Computed values

Compound & Symmetry & Case & Functional & Remark & Result \\
\hline
Ti–N bond breaking by acid (H$_3$O⁺) hydrolysis at an oxidized titanium nitride surface in water (cluster model: TiF$_3$-NHTi(OH)$_3$) & - & 3 extra explicit H2O, [etchant] = 1 M, hydrolysis pathway & LC-ωPBE-D3(BJ)/SMD//B3LYP-D4 & this method missed its lab check; includes the metal's uptake of water; the metal may hold too few waters; forms with a further bridge, which can be much lower, were left out & ΔG$_{RC}$ relative to isolated reactants (T = 25 °C) -84.9 kJ mol⁻¹; Gibbs energy of the transition state relative to the separated reactants (Ti-N breaking and H transfer, 25 °C) -38.3 kJ mol⁻¹; Gibbs energy ΔG of the post-reactive complex relative to the reactants at infinite separation (25 °C) -137.8 kJ mol⁻¹ \\
4H-silicon carbide & P6$_3$mc & nearest-neighbor Mg$_{Si}$–B$_{C}$ pair, 4H polytype, q = -2, S = 1/2, C(k)–Si(k) pair, ≈C_3v & r2SCAN on HSE06 geometries & - & total spin population on the B atoms 0.53 electrons; total spin population on the C atoms 0.25 electrons; total spin population on the Mg atoms 0.11 electrons; total spin population on the Si atoms 0.11 electrons \\
α-quartz germanium dioxide & P3$_1$21 & nearest-neighbor Y$_{Ge}$–Al$_{Ge}$ pair, charge -1, spin 1/2, about C1 symmetry, nucleus: Y with 4 O at 2.07 to 2.22 Å, part of the defect, 2.22 Å from the atom with the most spin & HSE06 & the isotropic part lacks core polarization & A$_{iso}$(⁸⁹Y) 7.99 MHz; axial component b of the ⁸⁹Y hyperfine tensor (where A∥ = a + 2b) -1.55 MHz \\
reaction Ru(EtCp)(dmpd)* → Ru(CH3C(CH)CHC(CH2)CH3)(EtCp)* + H* on Ru(10-15) precovered with 1.2 dmpd per nm² & - & 1.69 nm² cell, dmpd: 2,4-dimethylpentadienyl & RPBE//rev-vdW-DF2 & - & TS energy vs. gas-phase reactant 2.08 eV; transition-state destabilization relative to the clean surface, both energies referenced to the gas (positive = less stable) 3.25 eV \\
reaction H2* → 2 H* on Si-terminated TaSi2(10-12) precovered with 15.7 H per nm² & - & cell cross-section 1.53 nm^2 & rev-vdW-DF2 & this method missed its lab check on clean surfaces' barriers; the surface itself rearranges; the layer rearranges into a lower form than its reference; the layer has a lower arrangement that the search missed; counts from the reactant's rearranged layer; the search may have missed a lower arrangement of the layer; DFT didn't follow the whole path & activation energy from the adsorbed reactant 1.02 eV \\
wurtzite gallium nitride & - & nearest-neighbor F$_{i}$–Ca$_{Ga}$ pair, charge -1, spin 1/2, about C1 symmetry, nucleus: N with 4 Ga at 1.94 to 1.96 Å, 2.72 Å from the atom with the most spin & DD-PBE0 on HSE06 geometries & - & a$_{iso}$(¹⁴N) 12.5 MHz; ¹⁴N dipolar HFCC A$_{dip}$ (A∥ = A$_{iso}$ + 2A_dip) 5.46 MHz; net spin within the atom's Voronoi cell 0.101 electrons \\
cubic ordered In$_{0.25}$Al$_{0.75}$P & P$\bar{4}$3m & H$_{P}$, ordered alloy & G0W0 from r2SCAN + r2SCAN relaxation energies & the host's gap may be too narrow; not converged with the cell's size; not checked against measurements & E(0/2+) - E$_{VBM}$ 1.08 eV; E(−/0) - E$_{VBM}$ 2.35 eV \\
fully dehydroxylated α-quartz SiO$_2$(0001) (siloxane-terminated) & - & band of the symmetric C-H stretch of CH3 bonded to Si (3 modes per cell) at the reacting site after the step SiMe3(NMe2) → SiMe3* + NMe2*, supercell cross-section 1.4 nm² & PBEsol & not checked against measurements; the product may have lower forms; rough, from few k-points & integrated IR absorption intensity per cell, summed over both in-plane polarisations 5.1 km/mol \\
cubic Y$_{2}$O$_{3}$ & - & Mn atom occupying an Y lattice site, Y site in a shell of 6 O, mean radius 2.28 Å, charge states +2 and +1 with net moments of 4 μB and 3 μB respectively & DD-r2SCAN & the same atoms are lower as another defect; from an extrapolated curve; such values missed their lab check & relaxation energy in charge state +2, from the equilibrium geometry of charge state +1 1.22 eV; Huang–Rhys S of the final charge state +2 after a vertical transition at the geometry of charge state +1 33 \\
m-hafnium oxide & - & nearest-neighbor Si$_{Hf}$–Si$_{Hf}$ pair, spin-polarized, total moment 0 μB at charge state 0 and 1 μB at charge state -1 & HSE06 & one charge is never the lowest (negative U); such values missed their lab check & relaxation energy in charge state 0, from the equilibrium geometry of charge state -1 2.49 eV \\
RhF$_6$ adsorbed on CH$_3$-precovered Rh(111) with 6.0 CH$_3$ per nm² & - & cell cross-section 1.01 nm^2 & rev-vdW-DF2 & the search may have missed a lower arrangement of the layer & total net Bader charge summed over the adsorbate atoms -1.57 e; change in work function due to adsorption 2.42 eV; harmonic ν$_{max}$ of the adsorbate 601 cm⁻¹ \\
gas-phase protolysis MoCp2Cl2 + HCOOH → Mo(HCOO)Cp2Cl + HCl & - & - & ωB97X-D3(BJ) & - & reaction entropy ΔS$_r$ (298 K, 1 bar) -33.4 J/(mol K); ZPE correction to ΔH$_{rxn}$ -11.3 kJ mol⁻¹ \\
HCOOH(ad) → HCOO(ad) + H(ad) on Mo(110) with toluene precoverage 1.1 nm⁻² & - & cell cross-section 1.75 nm^2 & optB88-vdW//rev-vdW-DF2 & not checked against measurements & ΔE of reaction with adsorbates at infinite separation -1.18 eV \\
SiH$_2$I$_2$* → SiHI$_2$* + H* on Si-terminated IrSi(011) (b < a < c) with 5.1 F nm⁻² preadsorbed & - & cell cross-section 1.57 nm^2 & r2SCAN+rVV10//rev-vdW-DF2 & the same calculation in rev-vdW-DF2 missed its lab check on clean surfaces' barriers; the saddle is mainly another motion than the bond's breaking; the clean surface's value is doubtful & transition-state destabilization relative to the clean surface, both energies referenced to the gas (positive = less stable) -0.09 eV \\
non-polar orthorhombic (Pbcn) HfO2 with Ba on 3.12% of the cation sites and Nb on 6.25% of the cation sites & - & stress-free, one quasi-random Hf29Nb2BaO64 cell & r2SCAN+rVV10 & - & CN_eff(Nb) 5.7; d$_{mean}$(Nb), bond length 2.009 Å; CN_eff(Hf) 5.8; d$_{mean}$(Hf), bond length 2.081 Å; CN_eff(Ba) 6.7; d$_{mean}$(Ba), bond length 2.533 Å \\
one Mn adatom at the triangular-microfaceted B step of the Mg(0001) surface & - & - & transition-state theory on PBEsol with r2SCAN+rVV10's prefactor & the same calculation in r2SCAN+rVV10 missed its lab check on barriers; only a scale, as the barrier is under 3 kT & rate constant k(25 °C) per path for terrace hops 4.2e+11 s⁻¹; rate constant k(100 °C) per path for terrace hops 5.1e+11 s⁻¹; rate constant k(250 °C) per path for terrace hops 6.2e+11 s⁻¹; rate constant k(400 °C) per path for terrace hops 7e+11 s⁻¹ \\
second transition state in the aqueous oxidation of the Si-As bond of SiH2(OH)-AsH2 (a cluster model of arsenic-doped silicon) by H2O2 with F⁻ & - & 3 further explicit waters, etchant at 1 mol/L, its parts already together, multistep oxidation; at this point: Si-As breaks & B3LYP-D4/C-PCM & - & Si–As distance to the leaving group 3.104 Å; magnitude of the imaginary wavenumber 72 cm⁻¹ \\
gallium zinc oxide (amorphous, 1 Ga per 5 Zn) & - & Zn atom (bonded to 5 O at 2.04 to 2.12 Å), defect-free, melt-quenched sample 5 & HSE06 on r2SCAN geometries & such values missed their lab check; a learned potential made the glass & C_Q(⁶⁷Zn) 11.7 MHz \\
trigonal ditantalum nitride (Ta$_2$N) & P$\bar{3}$1m & Cr$_{i}$ & RPBE on r2SCAN geometries & not checked against measurements; it pushes an atom of N off its site & solution energy of Cr relative to bulk Cr 6.15 eV \\
diffusion of the pair of substitutional Ti and a vacancy on Si sites along the Σ11 (113)[1-10] symmetric tilt grain boundary in fluorite CoSi2 & - & - & PBEsol & not checked against measurements; a lower path may exist & ΔE$_m$ ([1$\bar{1}$0]) 3.05 eV; ΔE$_m$ ([33$\bar{2}$]) 3.19 eV; migration barrier along the easiest direction, referenced to bulk 1.09 eV; migration barrier in the easiest direction minus the bulk's, plus the segregation energy -1.79 eV \\
amorphous multicomponent oxide with In, Ga and Zn cations in a mole ratio of 3:2:1 & - & O atom (bonded to 1 In, 1 Ga and 1 Zn; to 2 In, 1 Ga and 1 Zn without the defect; 3.48 Å from the defect) at interstitial H (charge -1; as a hydroxyl; nearest metals Ga at 2.4 Å, Ga at 2.5 Å, In at 2.6 Å, In at 2.9 Å and Ga at 3.3 Å) & LAK on r2SCAN geometries & such values missed their lab check; a learned potential made the glass; metals trap two of the electrons, and in HSE06 such forms are almost never as stable as charge +1 & electric quadrupole coupling constant C_Q of the O-17 nucleus 3.62 MHz \\
w-aluminum nitride & - & Au$_{Al}$, charge +1, spin 3/2, about C3v symmetry, nucleus: Al with 4 N at 1.87 to 1.91 Å, 3.15 Å from the atom with the most spin, mean of 3 alike & HSE06 & the isotropic part lacks core polarization & isotropic hyperfine parameter a for ²⁷Al -3.26 MHz; ²⁷Al anisotropic hyperfine constant b (A∥ = a + 2b) 0.47 MHz \\
the aqueous cleavage of the Si-O bond of SiF3-OSiH3 (a cluster model of SiO2) by water & - & 4 further explicit waters, in pure water, associative path & LC-ωPBE-D3(BJ)/SMD//B3LYP-D4 & this method missed its lab check; in ωB97M-V/SMD it lies below a neighboring minimum, so is no barrier from that side & relative Gibbs energy of TS2 (hydrogen transfer, 25 °C, separated reactants as zero) 7.4 kJ mol⁻¹ \\
indium zinc oxide (amorphous, 5 In per 1 Zn) & - & In atom (neighbours O at 2.13, 2.15, 2.16, 2.18, 2.25 and 2.26 Å; nearest metal In at 3.20 Å; 2.8 Å from the defect) at interstitial H (charge +1; as a hydroxyl; nearest metals In at 2.6 Å, In at 2.7 Å, In at 2.8 Å, In at 2.9 Å and In at 3.0 Å) & LAK on r2SCAN geometries & such values missed their lab check, which had only other elements; a learned potential made the glass & ¹¹⁵In quadrupolar coupling constant C_Q -70 MHz; quadrupole asymmetry parameter η 0.77 \\